Calculated properties

With rev-vdW-DF2, we obtain for the reaction Rh(CH3)(PF3)2* + H* → Rh(PF3)2* + CH4* on Rh(211) (remark: this method missed its lab check; the barrier may be far too high, as the path may not begin at the reactant's lowest pose) an activation barrier from the separately adsorbed reactants of 0.92 eV.
Calculations on Me-amd* + CH3CH2OH* → HMe-amd* + CH3CH2O* on the Ir(111) surface (HMe-amd: N,N'-dimethylacetamidine, Me-amd: N,N'-dimethylacetamidinate) with rev-vdW-DF2 (remark: this method missed its lab check) yield an activation barrier from the separately adsorbed reactants of 0.31 eV.
Calculations on CH3C(CH2)N* + O* -> CH3C(CH)N* + OH* on Mo (110) with rev-vdW-DF2 (remark: this method missed its lab check) yield an activation barrier from the separately adsorbed reactants of 1.26 eV.
Calculations on CH2C(O)O* + O* -> CHC(O)O* + OH* on Ru (10-15) with RPBE//rev-vdW-DF2 yield an activation barrier from the separately adsorbed reactants of 1.94 eV.